[DFT-LDA] Al2ZnNi2 in P-3m1, (0001) facet, 4.9 Å film: work function φ = 4.44 eV
[DFT (PBEsol)] ZrTiSi4 in Pmma, (100) surface, 7.2 Å film: work function φ = 4.36 eV
[hybrid DFT (HSE06)] Rh2FeTi3 in P4/mmm, (101) facet, 11.2 Å film: DOS near EF (about ±0.2 eV) = 0.348 states/eV per atom
[r²SCAN+D3(BJ)-ATM+SOC] In7MgSr2 in P-4m2, neutral Sr antisite on the Mg site, 40-atom cell, from the pure elements (remark: doubtful: it includes the strain energy of another functional's geometry): formation enthalpy = 0.35 eV